Crystal & Case & Theory & Remark & Result \\
\hline
pristine p(2×2)-reconstructed Si(100) with buckled dimers & Si atom (in C2H6ClSi; bonded to 2 C and Cl, and to Si of the surface) of reacted SiMe2Cl2 (split into C2H6ClSi (on Si) and Cl (on Si)), surface coverage 0.85 nm⁻² & PBEsol ΔSCF on r2SCAN+rVV10 geometries & not checked against measurements; other products may be lower & core-level Si 2p3/2 binding-energy shift (relative to Si bonded to 2 C and 2 Cl in gaseous SiMe2Cl2) -2.26 eV \\
the reaction CCCCC* → CCC* + C2* on Al/Ni-terminated NiAl(110) & - & optB88-vdW//rev-vdW-DF2 & not checked against measurements & Δ$_{r}$E for separately adsorbed species 0.06 eV \\